Simulation summary

the product complex of the gas-phase silylation Rh(Me-amd)(CO)2 + Si2H6 → Rh(SiH3)(CO)2 + SiH3N(C(CH3)(NCH3))(CH3), singlet; Me-amd: N,N'-dimethylacetamidinate by ωB97X-D3(BJ) → r_Si–N (bond formed during the reaction) 1.77 Å, Si-N MBO (bond formed on reaction) 0.90
third intermediate in the aqueous cleavage of the Si-N bond of SiF3-NHSi(CH3)3 (a cluster model of SiCN) by water (helped by H3PO4), 3 further explicit waters, etchant at 1 mol/L, associative path; at this point: adduct by B3LYP-D4/C-PCM → length of the Si–N bond to the leaving group 1.916 Å
third transition state in the aqueous cleavage of the Si-N bond of Si(CH3)(NH2)2-NHSiH3 (a cluster model of SiCN) by HF with HCl, 3 further explicit waters, etchant at 1 mol/L, its parts already together, associative path; at this point: H transfer by B3LYP-D4/C-PCM → length of the Si–N bond to the leaving group 1.805 Å, imaginary frequency magnitude 692 cm^-1
reactant complex of the gas-phase ligand exchange Mo((CH3)3CN)2(N(CH3)2)2 + SiH2Cl2 → Mo((CH3)3CN)2(N(CH3)2)Cl + SiH2ClN(CH3)2, singlet spin state by ωB97X-D3(BJ) → r_Si–N (bond formed during the reaction) 2.02 Å, Si-N MBO (bond formed on reaction) 0.57
first transition state for breaking the Si-N bond of the cluster Si(NHSiH3)(NH2)2-NH2 (modelling silicon nitride) with HF2⁻ and NH4⁺ in water, 3 further explicit waters, etchant at 1 mol/L, its parts already together, associative path; at this point: Si-F forms by B3LYP-D4/C-PCM → length of the Si–N bond to the leaving group 1.851 Å, imaginary frequency magnitude 105 cm^-1, length of the partially formed Si-F bond 2.404 Å, forming bond–leaving group bond angle 75 degrees
second transition state in the aqueous cleavage of the Si-N bond of Si(OSiH3)3-NHSiH3 (a cluster model of silicon oxynitride) by water (helped by NH3), 3 further explicit waters, etchant at 1 mol/L, associative path; at this point: H transfer by B3LYP-D4/C-PCM → length of the Si–N bond to the leaving group 1.724 Å, imaginary frequency magnitude 431 cm^-1
intermediate in the aqueous cleavage of the Si-N bond of SiH(OH)2-NHSiH3 (a cluster model of silicon nitride) by two HF, 3 further explicit waters, etchant at 1 mol/L, its parts already together, associative path; at this point: adduct by B3LYP-D4/C-PCM → length of the Si–N bond to the leaving group 2.074 Å, Si–F distance to the incoming group 1.693 Å, angle between the newly bound group and the leaving group at the reaction center 176 degrees
the first transition state in the aqueous cleavage of the Si-N bond of Si(OH)3-NHSiH3 (a cluster model of silicon nitride) by H3PO4, 2 further explicit waters, etchant at 1 mol/L, associative path; at this point: Si-O forms by B3LYP-D4/C-PCM → length of the Si–N bond to the leaving group 1.850 Å, imaginary frequency magnitude 38 cm^-1, length of the partially formed Si-O bond 2.701 Å, forming bond–leaving group bond angle 172 degrees
fourth intermediate in the aqueous cleavage of the Si-N bond of Si(OSiH3)2(NH2)-NHSiH3 (a cluster model of silicon oxynitride) by water (helped by NH3), 3 further explicit waters, etchant at 1 mol/L, associative path; at this point: adduct by B3LYP-D4/C-PCM → length of the Si–N bond to the leaving group 1.995 Å
the second intermediate in the aqueous cleavage of the Si-N bond of Si(NHSiH3)2(OH)-NHSiH3 (a cluster model of silicon nitride) by HO2⁻ (keeping its O-O bond), 3 further explicit waters, etchant at 1 mol/L, associative path; at this point: adduct by B3LYP-D4/C-PCM → length of the Si–N bond to the leaving group 1.737 Å
the first transition state in the aqueous cleavage of the Si-N bond of Si(OSiH3)2(NH2)-NHSiH3 (a cluster model of silicon oxynitride) by HF with H3PO4, 3 further explicit waters, etchant at 1 mol/L, its parts already together, associative path; at this point: Si-O forms by B3LYP-D4/C-PCM → length of the Si–N bond to the leaving group 1.688 Å, imaginary frequency magnitude 35 cm^-1, length of the partially formed Si-O bond 2.481 Å, forming bond–leaving group bond angle 79 degrees
the first transition state in the aqueous cleavage of the Si-N bond of Si(OH)3-NHSiH3 (a cluster model of silicon nitride) by water, 6 further explicit waters, in pure water, associative path; at this point: Si-O forms by B3LYP-D4/C-PCM → length of the Si–N bond to the leaving group 1.926 Å, imaginary frequency magnitude 152 cm^-1, length of the partially formed Si-O bond 2.299 Å, forming bond–leaving group bond angle 171 degrees
intermediate for aqueous cleavage of the Si-N bond in the SiF3-NHSi(CH3)3 cluster model of SiCN by HF in the presence of H3O⁺, 3 further explicit waters, etchant at 1 mol/L, its parts already together, associative path; at this point: adduct by B3LYP-D4/C-PCM → length of the Si–N bond to the leaving group 1.898 Å
TS2 for cleavage of the Si–N bond of SiF3–N(SiH3)2 (silicon nitride cluster model) by aqueous HF, 1 further explicit water, etchant at 1 mol/L, associative path; at this point: H transfer by B3LYP-D4/C-PCM → length of the Si–N bond to the leaving group 1.756 Å, imaginary frequency magnitude 176 cm^-1
initial intermediate of acidic (H3O⁺) hydrolysis of the Si-N bond in the silicon nitride cluster SiF3-N(SiH3)2 in water, 4 further explicit waters, etchant at 1 mol/L, associative path; at this point: adduct by B3LYP-D4/C-PCM → length of the Si–N bond to the leaving group 1.732 Å, Si–O distance to the incoming group 1.750 Å, angle between the newly bound group and the leaving group at the reaction center 124 degrees
the fourth transition state in the aqueous cleavage of the Si-N bond of Si(NH2)2(OH)-NHSiH3 (a cluster model of silicon nitride) by H3PO4, 3 further explicit waters, etchant at 1 mol/L, associative path; at this point: 3 H transfers by B3LYP-D4/C-PCM → length of the Si–N bond to the leaving group 1.814 Å, imaginary frequency magnitude 651 cm^-1